First-principles data

Within r²SCAN-D4//ωB97X-D3(BJ), gaseous GeMe3(SMe) (name: (methanethiolato)trimethylgermane) (remark: not checked against measurements) is found to have an IP_vert of 8.20 eV and a first adiabatic ionization energy of 7.99 eV.
Within PBE0-D3(BJ)//ωB97X-D3(BJ), gaseous ReO2(OH) (name: hydroxodioxorhenium) (remark: not checked against measurements) is found to have an IP_vert of 9.59 eV, a first adiabatic ionization energy of 9.38 eV, an EA_vert of 1.24 eV, an adiabatic electron affinity of 1.82 eV and a VDE (anion) of 2.38 eV.
Within ωB97M-V//ωB97X-D3(BJ), gaseous GeCl3(OAc) (name: (acetato)trichlorogermane) (remark: not checked against measurements) is found to have an IP_vert of 10.83 eV, a first adiabatic ionization energy of 10.09 eV, an EA_vert of 0.21 eV, an adiabatic electron affinity of 1.85 eV and a VDE (anion) of 3.63 eV.
gaseous TaO2F (name: fluorodioxotantalum) was studied in r²SCAN-D4//ωB97X-D3(BJ) (remark: not checked against measurements), where its IP_vert equals 10.60 eV, its first adiabatic ionization energy equals 10.33 eV, its EA_vert equals 2.59 eV, its adiabatic electron affinity equals 2.67 eV and its VDE (anion) equals 2.90 eV.